Task: estimate the RPBE//rev-vdW-DF2 result for the reaction Al(CH3)3Cl* + Cu* → Al(CH3)2Cl* + Cu(CH3)* on Al/Cu-terminated θ-CuAl2(101) (remark: this method puts whole depositions too far uphill).
Answer: surface reaction energy ΔE, each adsorbate in its own cell -0.29 eV

Q: What does rev-vdW-DF2 give for the reaction tmeda* → CH3N(CH3)CH2CHN(CH3)CH3* + H* on Al-terminated NiAl(100) (tmeda: tetramethylethylenediamine) (remark: not checked against measurements)?
A: The surface reaction energy ΔE, each adsorbate in its own cell is -0.69 eV.

Task: estimate the RPBE//r²SCAN+rVV10 result for the ligand transfer O* + TaF5 → O-TaF4* + F*, which hands F to a top Si atom (originally bonded to 4 O) on amorphous SiO2 containing 1.4 free OH per nm² (simulation cell with a 1.45 nm² cross-section parallel to the surface) (remark: not checked against measurements; one patch of a glass that a learned potential made; other bonds change too; the site is in a strained three-membered ring; the surface is metastable, as it has a lower form).
Answer: energy of reaction, separated reactants to product -1.09 eV

Q: What does r²SCAN+rVV10//rev-vdW-DF2 give for the reaction Sc(N(CH3)2)* → Sc* + N(CH3)2* on Sc/Si-terminated ScSi(010) (axes c < a < b) (remark: this method puts whole depositions too far uphill)?
A: The surface reaction energy ΔE, each adsorbate in its own cell is 1.01 eV.

Task: estimate the PBE0-D3(BJ) on r²SCAN+rVV10 geometries result for the reaction Ge-Ge + HF → Ge-F + H-Ge of one molecule with one Ge-Ge bond in GeSe (amorphous) (mean value for 3 representative bonds) (remark: the same calculation in r2SCAN+rVV10 missed its lab check on reaction energies; a learned potential made the glass; many such bonds gave no path).
Answer: reaction energy relative to the gas-phase molecule and the pristine glass (negative = exothermic) 0.45 eV

Q: What does HSE06-D3(BJ)//r²SCAN+rVV10 give for the reaction GaCl2* + H* → GaCl* + HCl(g) (elimination from an adsorbed fragment; the group's Cl leaves with the other site's H) at two bonded surface atoms (Ga-H and N-GaCl2) on otherwise clean GaN(10-10) (1.32 nm² cell) (remark: not checked against measurements; the surface rearranged as it relaxed)?
A: The reaction energy ΔEr to the isolated products is 1.59 eV.

Task: estimate the rev-vdW-DF2//r²SCAN+rVV10 result for the etch step *TiCl2 + HF(g) → *TiCl2-F + H (on 1 O), where F is shared with Ti (HF splitting its H-F bond) on chlorinated (110) face of rutile-phase TiO2 carrying 2.6 terminally bound and 2.6 bridge-bonded chlorine atoms per nm² (before the step, one Ti at the site has bonded neighbors O at 1.83, 1.84, 1.96, 2.01 Å and Cl at 2.47, 2.50 Å, simulation cell area 1.15 nm²) (remark: not checked against measurements; includes the strain of a crowded layer; other bonds change too; sensitive to the slab's thickness; the product isn't quite the equation's).
Answer: energy of reaction, separated reactants to product -0.70 eV

Q: What does HSE06-D3(BJ)//r²SCAN+rVV10 give for the reaction O-H* + ZnEt2 → O-ZnEt* + C2H6 (first ligand exchange) on hydroxylated monoclinic HfO2(-111), with 2.3 terminal OH, 2.3 bridging OH and 2.3 H2O per nm² (1.31 nm² cell) (remark: not checked against measurements; other bonds change too)?
A: The reaction energy from separated reactants to separated products is -1.31 eV, the reaction energy from separated reactants to adsorbed products, before desorption is -1.64 eV and the E_des of the gaseous product is 0.33 eV.